- WRb3O3F3 (R3): r2SCAN shifted to the HSE06 gap refractive index at 589 nm (across c) 1.68, refractive index at 589 nm (along c) 1.57
- Ca4PNSe (Cmcm): r2SCAN shifted to the HSE06 gap refractive index at 589 nm (along a) 2.78, refractive index at 589 nm (along b) 2.63, refractive index at 589 nm (along c) 2.77